{"formula": "TlCuUTe4", "sg": "P21/m, no. 11", "xc": "r2SCAN+rVV10", "average net Bader charge per Tl atom [e]": 0.52, "average net Bader charge per Cu atom [e]": 0.15, "average net Bader charge per U atom [e]": 1.71, "average net Bader charge per Te atom [e]": -0.59}
{"formula": "Ta3Nb2W4", "sg": "C2/m, no. 12", "xc": "r2SCAN", "average net Bader charge per Ta atom [e]": 0.49, "average net Bader charge per Nb atom [e]": 0.31, "average net Bader charge per W atom [e]": -0.52}
{"formula": "TlSr2Al2F11", "sg": "I4/mmm, no. 139", "xc": "r2SCAN", "average net Bader charge per Tl atom [e]": 0.93, "average net Bader charge per Sr atom [e]": 1.75, "average net Bader charge per Al atom [e]": 2.63, "average net Bader charge per F atom [e]": -0.88}
{"formula": "Pt2PoSe3", "sg": "C2/m", "xc": "r2SCAN+rVV10", "average net Bader charge per Pt atom [e]": -0.01, "average net Bader charge per Po atom [e]": 0.48, "average net Bader charge per Se atom [e]": -0.15}
{"formula": "W8Cr", "sg": "I4/mmm, no. 139", "xc": "r2SCAN", "average net Bader charge per W atom [e]": -0.04, "average net Bader charge per Cr atom [e]": 0.36}
{"formula": "CoTa2F12", "sg": "P-1, no. 2", "xc": "r2SCAN+U+rVV10", "average net Bader charge per Co atom [e]": 1.61, "average net Bader charge per Ta atom [e]": 3.28, "average net Bader charge per F atom [e]": -0.68}
{"formula": "Y2RhAu", "sg": "P4/mmm, no. 123", "xc": "r2SCAN", "average net Bader charge per Y atom [e]": 1.67, "average net Bader charge per Rh atom [e]": -1.77, "average net Bader charge per Au atom [e]": -1.57}
{"formula": "Zr6CrTe2", "sg": "P-62m, no. 189", "xc": "r2SCAN", "average net Bader charge per Zr atom [e]": 0.84, "average net Bader charge per Cr atom [e]": -1.64, "average net Bader charge per Te atom [e]": -1.70}
{"formula": "ordered In0.5Al0.5", "sg": "P21/m, no. 11", "xc": "r2SCAN", "average net Bader charge per In atom [e]": -0.09, "average net Bader charge per Al atom [e]": 0.09}
{"formula": "FeIn2TiO6", "sg": "P1, no. 1", "xc": "r2SCAN+U", "average net Bader charge per Fe atom [e]": 1.48, "average net Bader charge per In atom [e]": 1.97, "average net Bader charge per Ti atom [e]": 2.38, "average net Bader charge per O atom [e]": -1.30}
{"formula": "Y3O", "sg": "P6322, no. 182", "xc": "r2SCAN", "average net Bader charge per Y atom [e]": 0.52, "average net Bader charge per O atom [e]": -1.57}
{"formula": "C20H14N2O2", "sg": "P21/c, no. 14", "xc": "r2SCAN+rVV10", "average net Bader charge per C atom [e]": 0.15, "average net Bader charge per H atom [e]": 0.14, "average net Bader charge per O atom [e]": -1.20, "average net Bader charge per N atom [e]": -1.30}
{"formula": "BaGdO3", "sg": "Imma", "xc": "r2SCAN", "average net Bader charge per Ba atom [e]": 1.58, "average net Bader charge per Gd atom [e]": 2.14, "average net Bader charge per O atom [e]": -1.24}
{"formula": "Ho3FeB7", "sg": "Cmcm", "xc": "r2SCAN", "average net Bader charge per Ho atom [e]": 1.54, "average net Bader charge per Fe atom [e]": 0.38, "average net Bader charge per B atom [e]": -0.71}
{"formula": "Ag4AuZn5", "sg": "P4/mmm, no. 123", "xc": "r2SCAN", "average net Bader charge per Ag atom [e]": -0.29, "average net Bader charge per Au atom [e]": -0.69, "average net Bader charge per Zn atom [e]": 0.37}
{"formula": "C10H6O4N4", "sg": "Fmmm", "xc": "r2SCAN+rVV10", "average net Bader charge per C atom [e]": 0.61, "average net Bader charge per H atom [e]": 0.41, "average net Bader charge per O atom [e]": -1.24, "average net Bader charge per N atom [e]": -0.91}
{"formula": "Sn5Sb4Se", "sg": "I4/mmm", "xc": "r2SCAN+rVV10", "average net Bader charge per Sn atom [e]": 0.47, "average net Bader charge per Sb atom [e]": -0.37, "average net Bader charge per Se atom [e]": -0.88}
{"formula": "BiCl2F", "sg": "Immm, no. 71", "xc": "r2SCAN+rVV10", "average net Bader charge per Bi atom [e]": 1.96, "average net Bader charge per Cl atom [e]": -0.60, "average net Bader charge per F atom [e]": -0.77}
{"formula": "SrFe2Al3", "sg": "Cmcm, no. 63", "xc": "r2SCAN", "average net Bader charge per Sr atom [e]": 1.30, "average net Bader charge per Fe atom [e]": -1.41, "average net Bader charge per Al atom [e]": 0.51}
{"formula": "Ba3Mg7Zn4", "sg": "C2/m, no. 12", "xc": "r2SCAN", "average net Bader charge per Ba atom [e]": 1.04, "average net Bader charge per Mg atom [e]": 0.79, "average net Bader charge per Zn atom [e]": -2.17}
{"formula": "RbRhF4", "sg": "C2/c, no. 15", "xc": "r2SCAN", "average net Bader charge per Rb atom [e]": 0.92, "average net Bader charge per Rh atom [e]": 1.69, "average net Bader charge per F atom [e]": -0.65}
{"formula": "Sc2MgRu", "sg": "P4/mmm, no. 123", "xc": "r2SCAN", "average net Bader charge per Sc atom [e]": 1.35, "average net Bader charge per Mg atom [e]": -0.12, "average net Bader charge per Ru atom [e]": -2.58}
{"formula": "ICl", "sg": "P21/c", "xc": "r2SCAN+rVV10", "average net Bader charge per I atom [e]": 0.41, "average net Bader charge per Cl atom [e]": -0.41}
{"formula": "Cs3Cd2GeBr9", "sg": "P-3m1, no. 164", "xc": "r2SCAN+rVV10", "average net Bader charge per Cs atom [e]": 0.86, "average net Bader charge per Cd atom [e]": 1.08, "average net Bader charge per Ge atom [e]": 1.04, "average net Bader charge per Br atom [e]": -0.64}
{"formula": "PdF4 (palladium tetrafluoride)", "sg": "Cmce, no. 64", "xc": "r2SCAN+rVV10", "average net Bader charge per Pd atom [e]": 1.90, "average net Bader charge per F atom [e]": -0.47}
{"formula": "half-Heusler HoNiBi", "xc": "r2SCAN", "average net Bader charge per Ho atom [e]": 1.51, "average net Bader charge per Ni atom [e]": -0.78, "average net Bader charge per Bi atom [e]": -0.74}
{"formula": "alpha-beryllium chloride", "xc": "r2SCAN+rVV10", "average net Bader charge per Be atom [e]": 1.72, "average net Bader charge per Cl atom [e]": -0.86}
{"formula": "BaNi4As3", "sg": "P4/mmm, no. 123", "xc": "r2SCAN", "average net Bader charge per Ba atom [e]": 1.31, "average net Bader charge per Ni atom [e]": 0.11, "average net Bader charge per As atom [e]": -0.58}
{"formula": "Y5Al3", "sg": "P63/mcm, no. 193", "xc": "r2SCAN", "average net Bader charge per Y atom [e]": 1.32, "average net Bader charge per Al atom [e]": -2.21}
{"formula": "ordered Rb1.5Li0.5ZnF4", "sg": "P-3m1, no. 164", "xc": "r2SCAN", "average net Bader charge per Rb atom [e]": 0.91, "average net Bader charge per Li atom [e]": 0.93, "average net Bader charge per Zn atom [e]": 1.43, "average net Bader charge per F atom [e]": -0.81}
{"formula": "HfNiCuSi2", "sg": "I-4m2, no. 119", "xc": "r2SCAN", "average net Bader charge per Hf atom [e]": 1.68, "average net Bader charge per Ni atom [e]": -0.55, "average net Bader charge per Cu atom [e]": -0.32, "average net Bader charge per Si atom [e]": -0.41}
{"formula": "Ba2Cu5Zn5", "sg": "Pmmm, no. 47", "xc": "r2SCAN", "average net Bader charge per Ba atom [e]": 1.13, "average net Bader charge per Cu atom [e]": -0.32, "average net Bader charge per Zn atom [e]": -0.13}